DFT results

reactant complex of the gas-phase ligand exchange Ru(acac)2(CO)2 + AlCl3 → Ru(acac)Cl(CO)2 + Al(acac)Cl2, singlet; acac: acetylacetonate by ωB97X-D3(BJ) => Ru-O bond length (bond that breaks during the reaction) 2.07 Å, ruthenium-oxygen bond order from Mayer analysis for the bond that the reaction breaks 0.66, Al-Cl bond length (bond that breaks during the reaction) 2.11 Å, aluminum-chlorine bond order from Mayer analysis for the bond that the reaction breaks 1.13, Ru–Cl distance (bond formed in the reaction) 3.79 Å, Mayer bond order of the Ru–Cl bond formed in the reaction 0.00
gas-phase reaction Ru(cyclo[CHCHCHCHN])(EtCp) + C6H5OH → Ru(OC6H5)(cyclo[CHCHCHCHN]) + EtCpH, second reactant: a molecular model of a phenolic hydroxyl; surface modeled: an oxidised carbon mask, or a resist; EtCpH: 1-ethylcyclopentadiene by ωB97X-D3(BJ) (remark: the new group bends back onto the metal, which a surface may not allow) => Ru-O distance (new bond, first product) 2.01 Å, MBO(Ru–O) for the new bond in the first product 0.62, Ru Hirshfeld charge (first product) 0.35 e